DFT results

Q: What does OFR2 give for cubic MgTiCuZn (F-43m) (+2% biaxial strain in the (110) plane)?
A: The density of states within about 0.2 eV of the Fermi level is 0.532 states/eV per atom and the mean Fermi velocity is 4.137 10⁵ m/s.

Q: What does r2SCAN+SOC give for tetragonal Nb2IrPt5 (I4/mmm)?
A: The density of states within about 0.2 eV of the Fermi level is 0.905 states/eV per atom.